First-principles data

Formula, Space group, Theory, Remark, Computed E_gap [eV]
monoclinic SmBiV2W2O12, P21, r2SCAN+U, 4f levels left out, 1.1
RuAsSe, Pc, hybrid DFT (HSE06), -, 1.6
triclinic V3SbO10, P1, r2SCAN+rVV10, -, 2.2
monoclinic Na2TiTeSe2, C2/m, hybrid DFT (HSE06), -, 1.1
tetragonal Ba4In2Te2Se5, P4/mbm, r2SCAN+rVV10, -, 2.2
tetragonal La2GeP2O2, P-4m2, r2SCANh, -, 1.0
triclinic Pb2Re2O9, P-1, hybrid DFT (HSE06), -, 3.7
monoclinic TiMo2Te6, Cm, r2SCAN+rVV10, -, 0.0